r2SCAN+rVV10, against HSE06's band edges predicts that the hydrogen interstitial in lead(II) bromide (space group P$\bar{3}$m1) has an ionisation energy of the defect's deepest level with respect to the closer band edge of 1.39 eV, a defect donor level below the conduction band edge of 1.39 eV, an acceptor charge transition level referenced to the VBM of 1.87 eV and a defect formation energy of interstitial hydrogen in the +1 charge state for E$_{F}$ at the top of the valence band of -0.01 eV.
HSE06 predicts that LiNiMnO$_{4}$ (space group Imma) has a calculated minimum direct band gap of 2.55 eV, a crystallographic density D$_{x}$ of 4.64 g/cc and a decomposition energy (negative if stable) of 32 meV atom⁻¹.
the study of a defect (r2SCAN, against HSE06's band edges) predicts that the aluminum interstitial in Be$_{2}$Si$_{2}$AsP$_{3}$ (space group C2) has a defect formation energy at mid-gap under the most favorable growth conditions of 4.03 eV and an interstitial E$_{f}$ at E$_{F}$ = E$_{g}$/2 (elemental chemical potential) of 3.37 eV.
r²SCAN gives a CaSn$_{3}$(221) slab (space group Pm$\bar{3}$m) a surface formation energy of 0.52 J m⁻².
r²SCAN gives PtGe$_{64}$ (space group R$\bar{3}$m) a crystallographic density D$_{x}$ of 5.43 g/cc, a decomposition energy (negative if stable) of 40 meV atom⁻¹ and a cohesive energy of the solid of 3.88 eV per atom.
the study of doping limits (r2SCAN, against HSE06's band edges) gives Cu2SnSeS2 (space group Cmc21) a CBM energy minus n-type Fermi-level pinning energy of -0.21 eV, a VBM-referenced Fermi energy at the hole-doping limit of -0.45 eV and a lower of the two doping limits, each measured into the gap from its band edge of -0.45 eV.
r2SCAN+rVV10, against HSE06's band edges gives an arsenic substitutional on selenium in Cd$_{4}$Se$_{3}$S (space group Pmn2$_{1}$) an acceptor charge transition level referenced to the VBM of 0.78 eV, an ionisation energy of the defect's deepest level with respect to the closer band edge of 0.78 eV, a defect-related photoluminescence (PL) peak energy of 0.59 eV and a classical energy barrier to non-radiative capture at the defect of 0.25 eV.
BEEF-vdW gives GdCoGa2 (space group Cmmm) a volume per atom of 18.7 A^3/atom.
the study of adsorption in HSE06+D4 (starting from r2SCAN's structures) gives an Ag$_{2}$CdSiTeS$_{3}$(010) slab (space group Cm) an energy of adsorption of CO from the D4-corrected HSE06 hybrid functional of -0.44 eV.
r²SCAN predicts that an Ag$_{4}$TeS$_{5}$(101) slab (space group I4/m) has a surface formation energy of 0.37 J m⁻².
r²SCAN predicts that W$_{5}$Mo$_{7}$ (space group P2/m) has an E$_{f}$ of 0.00 eV per atom.
r2SCAN+U+rVV10 gives the (001) surface plane of potassium hexachloromolybdate(III) (space group P2$_{1}$/c) a surface formation energy of 0.30 J m⁻².